First-principles data

compound; theory; shear modulus of elasticity [GPa]; tensile modulus [GPa]
wurtzite-stannite Cu2MgS4Sn; DFT (r2SCAN); 26; 70